Computed values

Si2N2O (Cmc21), Sb on Si's site, in its lowest form at each charge; hybrid DFT (HSE06) (remark: not checked against measurements); change in defect formation energy at -1.5% volumetric strain under hydrostatic deformation, charge state +1, Fermi level at the VBM: 82 meV; change in defect formation energy at +1.5% volumetric strain under hydrostatic deformation, charge state +1, Fermi level at the VBM: -108 meV; formation energy at -2% (001) biaxial strain relative to the unstrained crystal, charge state +1, Fermi level at the valence band maximum: 110 meV; formation energy at +2% (001) biaxial strain relative to the unstrained crystal, charge state +1, Fermi level at the valence band maximum: -310 meV; strain-induced shift in formation energy for charge state q = +1 with E_F at the valence band maximum, uniaxial stress along [100], ε = -1%: 32 meV; strain-induced shift in formation energy for charge state q = +1 with E_F at the valence band maximum, uniaxial stress along [100], ε = +1%: -39 meV